Formula & Symmetry & Case & Method & Drude plasma frequency [eV] \\
\hline
ullmannite-type NiSbSe & - & - & r2SCAN, from the optical spectrum & 2.93 \\
Mn₂Fe₃Pb intermetallic & I4₁/amd & - & r2SCAN, from the optical spectrum & 4.81 \\
Fe7Co & Im-3m & - & r2SCAN, from the optical spectrum & 6.22 \\
ZrSb (zirconium antimonide) & Cmcm & - & r2SCAN, from the optical spectrum & 2.17 \\
La₂Cu₂Sn intermetallic & P4/mbm & - & r2SCAN, from the optical spectrum & 3.21 \\
Hf₄N (hafnium nitride) & Cmce & - & r2SCAN, from the optical spectrum & 2.26 \\
TmCoGe₂ (thulium cobalt germanide) & Cmcm & - & r2SCAN, from the optical spectrum & 4.79 \\
Ca₃Ni₂Sn₇ intermetallic & Cmmm & wavelength: 555, thickness: 200 & PBEsol, from the optical spectrum & 4.36 \\
TmTa₃C₄ (thulium tantalum carbide) & Cmmm & - & r2SCAN, from the optical spectrum & 5.65 \\
Cu₇Ag intermetallic & Fm3̄m & - & r2SCAN, from the optical spectrum & 8.69 \\
HgBiAs (mercury bismuth arsenide) & R3m & - & r2SCAN, from the optical spectrum & 2.26 \\
Nb₅Se₂ (niobium selenide) & I4/mmm & - & r2SCAN, from the optical spectrum & 4.07 \\
La₂Zn₃Al₆ intermetallic & P6̄2m & - & r2SCAN, from the optical spectrum & 3.43 \\
BaLaBi intermetallic & I4/mmm & - & r2SCAN, from the optical spectrum & 2.50 \\
Fe5Co3 & Im-3m & - & r2SCAN, from the optical spectrum & 6.08 \\
Ti₅Tl intermetallic & Cmmm & - & r2SCAN, from the optical spectrum & 1.92 \\
monoclinic Cr₃Se₄ & C2/m & - & r2SCAN, from the optical spectrum & 1.73 \\
Cu₄BiP₁₀ (copper bismuth phosphide) & R3m & - & r2SCAN, from the optical spectrum & 2.51 \\
TmTaB₄ (thulium tantalum boride) & P6/mmm & - & r2SCAN, from the optical spectrum & 4.71 \\
NaCl-type protactinium mononitride & - & - & r2SCAN, from the optical spectrum & 4.61 \\
CoTa6C3S6 & C2/m & - & r2SCAN, from the optical spectrum & 3.29 \\
Co₉Ge₄B₂ & I4̄2m & - & r2SCAN, from the optical spectrum & 2.79 \\
TaAu3 & I4/mmm & - & r2SCAN, from the optical spectrum & 4.38 \\
Bi₃AsTe₂ & C2/c & - & r2SCAN+rVV10, from the optical spectrum & 6.19 \\
Ga₃S₄ (gallium sulfide) & P4̄3m & - & r2SCAN+rVV10, from the optical spectrum & 3.52 \\
Ba₂Sn₂Bi intermetallic & Immm & - & r2SCAN+rVV10, from the optical spectrum & 3.42 \\
BiSc₃Te₂ (bismuth scandium telluride) & Immm & - & r2SCAN, from the optical spectrum & 4.15 \\
Fe₂CoB₂ (iron cobalt boride) & Cmmm & - & r2SCAN, from the optical spectrum & 5.25 \\
ZrW₃N₄ (zirconium tungsten nitride) & Pm3̄m & - & r2SCAN, from the optical spectrum & 7.41 \\
In₃Se₄ (indium selenide) & P4̄3m & - & r2SCAN+rVV10, from the optical spectrum & 3.09 \\
PrPdGa₃ intermetallic & I4̄m2 & - & r2SCAN, from the optical spectrum & 5.16 \\
Mn₃Co₄Si (manganese cobalt silicide) & R3̄m & - & r2SCAN, from the optical spectrum & 2.84 \\